Compound & Symmetry & Theory & V/N [A^3/atom] \\
\hline
Ti3S5Se & R3 & DFT-LDA & 17.7 \\
YNbS4 (yttrium niobium sulfide) & C2/c & GGA-PBEsol & 20.8 \\
LiTiNO & P-6m2 & SCAN & 10.0 \\
Ge2ZrTiO8 & Cmm2 & MS-PBEl & 10.7 \\